DFT results

B diffusion along the Σ9 (221)[1-10] symmetric tilt grain boundary in bcc W; RPBE (remark: the same calculation in r2SCAN missed its lab check); ΔE for moving the solute from its most stable bulk W site to the segregation site (negative = downhill) -3.22 eV